{"compound": "CoPd", "space_group": "R-3m", "system": "(11-20)-oriented surface, 7.9 Å film", "method": "PBEsol", "remark": "doubtful", "spin polarization ratio near the Fermi energy [%]": -77.07}